Calculated properties

Compound	Space group	Case	Theory	Remark	Result
MgAgAs-type LuPtSb	-	(110) surface, t_film = 9.1 Å	HSE	doubtful: it includes the strain energy of another functional's geometry	surface energy 1.29 J/m2
Cu₂Al₂S₃Se	C2, #5	Al-site Zn, on 1 of 8 sublattice sites	HSE	-	calculated widest gap near the Fermi level 2.759 eV; calculated gap between filled and empty levels 0.000 eV
MoNiB₂	P2₁/m, #11	(010) surface, t_film = 6.0 Å	r²SCAN	-	density of states within about 0.2 eV of the Fermi level 0.451 states/eV per atom
Ti₄FePd₃	P4/mmm, #123	(110) surface, t_film = 8.0 Å	EAM (force field)	-	surface energy 1.57 J/m2
Pd₈Si₂S	P1̄, #2	neutral Pd vacancy (13-fold site), 33-atom simulation cell	r²SCAN	-	mean outward shift of the defect site's first shell of neighbours -0.097 Å; largest shift of a host atom 0.938 Å
Sr₂CaAg₆	P6/mmm, #191	(101̄0) surface, t_film = 21.2 Å	SCAN+rVV10	-	density of states within about 0.2 eV of the Fermi level 0.337 states/eV per atom
MgCd₄Se₅	I4̄, #82	-	HISS	-	calculated smallest direct gap 2.271 eV; hole mass (harmonic mean over directions) 0.347 m_e
HfZr₂S₃Se₃	R3, #146	two-dimensional structure, number of layers: 1	rVV10	-	mean electron effective mass 0.44 m_e
Mn₂GeBr₆	C2/m, #12	Br-site Se (next to 2 Ge and 1 Mn), on 1 of 24 sublattice sites	rVV10	-	calculated widest gap near the Fermi level 0.879 eV; calculated gap between filled and empty levels 0.316 eV
YPd₃Se₄	Pm3̄n, #223	neutral O interstitial defect, 32-atom host supercell, chemical potentials taken from the elemental phases	MACE-MPA-0 (machine-learned potential)	-	formation energy 1.32 eV
CoPtO₄	I4₁md, #109	Co-site Cu, on 1 of 4 sublattice sites	r²SCAN	-	substitution energy 2.07 eV
Mg₃Y₃Cu₂Ga	P6̄2m, #189	(101̄0) surface, t_film = 6.4 Å	r2SCAN+D3(BJ)-ATM	-	density of states within about 0.2 eV of the Fermi level 0.939 states/eV per atom
TiVW	P4/nmm, #129	-	PET-OMAD-S (machine-learned potential)	without LO-TO splitting	highest zone-center phonon frequency 271 cm-1
Mn₅FeGe₃	P6₃/mcm, #193	-	HSE	-	density of states within about 0.4 eV of the Fermi level 0.300 states/eV per atom; spin polarisation near the Fermi level -45.56 %; largest spin moment on one atom 3.582 μB
WMoSe2Te2	Pmm2	-	rVV10	-	calculated widest gap near the Fermi level 0.689 eV; calculated gap between filled and empty levels 0.689 eV
LaRu₂Zn₂C	P4/mmm, #123	C-site B, on 1 of 4 sublattice sites	GGA-PBEsol	-	substitution energy -0.43 eV